First-principles data

1. Cu2Ti3Hf(110) slab (P4mm, No. 99), 4.2-Å-thick slab: PBEsol work function 4.1 eV
2. Ba2Ag4BiAs3 (P-4m2), neutral Ag interstitial, 30-atom cell: HSE06 density of states within about 0.4 eV of the Fermi level 0.180 states/eV per atom
3. Zn3Ni7 (C2/m, No. 12): r²SCAN (remark: doubtful) volume 11 Å³/atom
4. NbTa2O6(100) slab (P4_2/mnm, No. 136), 9.9-Å-thick slab: HSE06 calculated smallest direct gap 0.951 eV